a-InGaZnO4 (cooling rate 270 K/ps), O atom (bonded to 2 In and 1 Ga; 2.88 Å from the defect) at interstitial H (charge -1; as a hydroxyl; nearest metals In at 2.7 Å, In at 2.8 Å, Ga at 3.2 Å, In at 3.5 Å and Zn at 3.5 Å) by LAK on r2SCAN geometries (remark: such values missed their lab check; a learned potential made the glass; it may ionize in a larger cell; metals trap two of the electrons, and in HSE06 such forms are almost never as stable as charge +1) => C_Q(¹⁷O) 4.40 MHz